AM05 run on Ag5 Al1 (space group Cmmm, no. 65), neutral vacant Ag site (site 1 of 3), cell size N_atoms = 36 (remark: doubtful) finished: average DOS within approximately ±0.4 eV of the Fermi level = 0.305 states/eV per atom